ordered Mo₀.₂₅W₀.₇₅Au₂ [Imm2] / WC (remark: doubtful: it includes the strain energy of another functional's geometry) / E_mix (ref. MoAu₂ and WAu₂, both Cmcm) -1.251 meV per atom